Calculated properties

Calculations on Fe40Ni39Hf11B10 metallic glass with DFT (r2SCAN) (remark: a learned potential made the glass; this method failed its lab check) yield a vibrational thermal conductivity at room temperature of 0.66 W m-1 K-1.
Calculations on Mo55B17Ni17Co11 metallic glass with DFT (r2SCAN) (remark: a learned potential made the glass; this method failed its lab check) yield a vibrational thermal conductivity at room temperature of 0.77 W m-1 K-1.
With DFT (r2SCAN), we obtain for Fe76B14Co10 metallic glass (remark: a learned potential made the glass; some cells are partly ordered; this method failed its lab check) a vibrational thermal conductivity at room temperature of 0.96 W m-1 K-1.
With DFT (r2SCAN), we obtain for amorphous Co59Ni22Hf19 (remark: a learned potential made the glass; some cells are partly ordered; this method failed its lab check) a vibrational thermal conductivity at room temperature of 0.63 W m-1 K-1.
Calculations on Fe59Zr17Si15Ta9 metallic glass with DFT (r2SCAN) (remark: a learned potential made the glass; some cells are partly ordered; this method failed its lab check) yield a vibrational thermal conductivity at room temperature of 0.60 W m-1 K-1.
Calculations on amorphous Co55B22Zr18Sc5 with DFT (r2SCAN) (remark: a learned potential made the glass; this method failed its lab check) yield a vibrational thermal conductivity at room temperature of 0.69 W m-1 K-1.
With DFT (r2SCAN), we obtain for amorphous Fe74B16Si10 (remark: a learned potential made the glass; this method failed its lab check) a vibrational thermal conductivity at room temperature of 0.94 W m-1 K-1.
With DFT (r2SCAN), we obtain for Fe69B18Al8Hf5 metallic glass (remark: a learned potential made the glass; this method failed its lab check) a vibrational thermal conductivity at room temperature of 0.76 W m-1 K-1.